* HfO₂ in the tetragonal P42/nmc phase with 6.25% titanium substitution on the cation sublattice, epitaxially strained to the (001) plane of the polar phase at -2% biaxial strain, in its own lowest-energy orientation, single Hf₃₀Ti₂O₆₄ SQS: LDA (remark: the same calculation in r2SCAN+rVV10 missed its lab check; the tetragonal cell is distorted, and is tetragonal only on average) total energy difference with respect to the Pca2_1 ferroelectric film 43.5 meV per formula unit
* orthorhombic Hf₀.₅Zr₀.₅O₂ (space group Pbca, antipolar), epitaxially strained to the (001) plane of the polar phase at -3% biaxial strain, in its own lowest-energy orientation, single Hf₁₆Zr₁₆O₆₄ SQS: PBEsol (remark: not checked against measurements) total energy difference with respect to the Pca2_1 ferroelectric film -88.2 meV per formula unit
* ZrO₂ (polar orthorhombic Pca2₁) doped with Y on 6.25% of the cation sublattice and charge-balanced by vacancies on 1.56% of O sites, epitaxially strained to the (001) plane of the polar phase at +2% biaxial strain, in its own lowest-energy orientation, single Zr₃₀Y₂O₆₃ SQS: LDA (remark: not checked against measurements) total energy difference with respect to the Pca2_1 ferroelectric film -12.7 meV per formula unit
* P21/c ZrO₂, in-plane lattice fixed to the polar phase's (111) plane at -3% biaxial strain, most stable orientation of this phase: HSE06 on r2SCAN+rVV10 geometries (remark: not checked against measurements) total energy difference with respect to the Pca2_1 ferroelectric film -9.3 meV per formula unit
* t-phase ZrO₂ (P42/nmc) with 3.12% Sr (cation-site basis) and 1.56% compensating O vacancies (O-site basis), epitaxially strained to the (111) plane of the polar phase at -1% biaxial strain, in its own lowest-energy orientation, single Zr₃₁SrO₆₃ SQS: PBEsol (remark: the same calculation in r2SCAN+rVV10 missed its lab check) total energy difference with respect to the Pca2_1 ferroelectric film 10.7 meV per formula unit
* polar orthorhombic (Pca21) ZrO₂ with Si on 6.25% of the cation sites, epitaxially strained to the (111) plane of the polar phase at +1% biaxial strain, in its own lowest-energy orientation, single Zr₃₀Si₂O₆₄ SQS: LDA (remark: not checked against measurements; the polar phase is strongly distorted; the best-oriented polar phase is strongly distorted) total energy difference with respect to the Pca2_1 ferroelectric film 0.0 meV per formula unit
* t-phase ZrO₂ (P42/nmc) with 3.12% Ba (cation-site basis) and 1.56% compensating O vacancies (O-site basis), epitaxially strained to the (111) plane of the polar phase at +3% biaxial strain, in its own lowest-energy orientation, single Zr₃₁BaO₆₃ SQS: r2SCAN+rVV10 (remark: this method missed its lab check; the tetragonal cell is distorted, and is tetragonal only on average) total energy difference with respect to the Pca2_1 ferroelectric film 8.3 meV per formula unit
* t-phase Hf₀.₅Zr₀.₅O₂ (P42/nmc) with 6.25% Sc (cation-site basis) and 1.56% compensating O vacancies (O-site basis), epitaxially strained to the (001) plane of the polar phase at 0% biaxial strain, in its own lowest-energy orientation, single Hf₁₅Zr₁₅Sc₂O₆₃ SQS: PBEsol (remark: the same calculation in r2SCAN+rVV10 missed its lab check) total energy difference with respect to the Pca2_1 ferroelectric film 39.7 meV per formula unit